According to DFT (r2SCAN), SrMg2PtPb (I4mm, #107) has a density of electronic states g(E) within roughly 0.2 eV on either side of the Fermi level of 0.569 states/eV per atom. At the DFT (PBEsol) level, SrHg2O3 (Immm) shows a cell volume per atom of 16 Å^3/atom. In experiments on ScNaF4 (hexagonal), the refractive index is 1.431 (at 589 nm, in the basal plane). According to HSE06+BSE, ScNaF4 (P4/mmm, #123) has an Eb^exc of the direct-exciton ground state of 2.465 eV, a lowest bright exciton energy of 6.078 eV and a refractive index at λ = 589 nm from the Bethe–Salpeter equation of 1.586. According to hybrid DFT (HSE06), Al2PAs (Pmc21) (+0.5% uniaxial strain along [100]) has a calculated minimum vertical band gap of 2.460 eV. At the DFT (PBEsol) level, Mo3AlGa2Sb3 (Fmm2, #42) ((100) in-plane biaxial strain of -2.4%, no out-of-plane cell relaxation) shows a density of electronic states g(E) within roughly 0.2 eV on either side of the Fermi level of 0.133 states/eV per atom, an E(ε) − E(0) of 26.48 meV atom⁻¹ and a half-trace of the in-plane stress tensor (compression negative) of -11.25 GPa. According to DFT (r2SCAN), Sn2Cu (I4/mcm, #140) has a theoretical density of 7.997 g/cm3, a mean nearest-neighbour distance of 2.836 Å, a unit-cell parameter a of 6.706 Å, a lattice parameter c of 5.558 Å and a mean nearest-neighbour (NN) distance of tin for a coordination number of 15 of 3.292 Å. At the CAM-B3LYP level, Ga4P2AsSb (P3m1) shows a calculated Eg of 2.7 eV. According to DD-RSH-CAM, InGa2AlSb4 (Pmm2, #25) has a calculated Eg of 0.8 eV. At the MACE-MPA-0 (machine-learned potential) level, AcLaTl2Se4 (P2/m, #10) shows a bulk modulus of 34 GPa. At the DFT-LDA level, HfAl5 (Cmmm) shows a density of electronic states g(E) within roughly 0.2 eV on either side of the Fermi level of 0.535 states/eV per atom. At the DFT (PBEsol) level, A15 Mo3Sn (Pm-3n, #223) (remark: without LO-TO splitting) shows a top zone-centre optical mode of 244 cm-1. According to r2SCAN+D3(BJ)-ATM, ScTi2TaO8 (I-4m2, #119) (remark: doubtful: it includes the strain energy of another functional's geometry) has a heat of formation of -3.3 eV/atom.